Calculated properties

formula; symmetry; system; method; surface energy [J/m²]
ordered Hf1.5Zr2.5N; No. 72; (021)-oriented surface; r²SCAN; 1.57
Sc2O3; No. 33; (201)-oriented surface; r²SCAN; 1.47
Ni3Sc; No. 26; (010)-oriented surface; r²SCAN; 2.00
Mg2Cu4Dy2Sr2S9; No. 12; (001)-oriented surface; r²SCAN; 0.48